Within r2SCAN, Hf5SnSb2 in I4/mcm is found to have an ε_2^inter(0.5 eV) of 68, an ε_2^inter(0.75 eV) of 37, an ε_2^inter(1 eV) of 36, an ε_2^inter(1.25 eV) of 31, an ε_2^inter(1.5 eV) of 21 and an ε_2^inter(2 eV) of 17.
Within r2SCAN+rVV10 shifted to the HSE06 gap, Rb5I4Br in I4/mmm is found to have a n(0) of 1.68, an electronic dielectric constant of 2.82, a refractive index at 589 nm of 1.71, an optical birefringence (λ → ∞) of 0.000, an optical birefringence at 589 nm of 0.000 and an Abbe number of 29.
Within r2SCAN+rVV10, C18H20CuN4O6 in P-1 is found to have a μ_Cu of 0.64 μ_B.
Within r2SCAN, Ca4MgB3N6 in Im-3m is found to have a V_zz(Ca) of -3.11 ×10²¹ V/m², a Ca-site field-gradient asymmetry parameter of 0.00, a magnitude of e²qQ/h at the Ca site of 3.07 MHz, a Ca NQR frequency ν_NQR (highest line) of 0.657 MHz, a V_zz(Mg) of 0.00 ×10²¹ V/m² and a V_zz(B) of -3.45 ×10²¹ V/m².